Calculated properties

Formula; Space group; Method; Incompressibility [GPa]
tetragonal BaAuGa3; I4mm, no. 107; r2SCAN meta-GGA; 62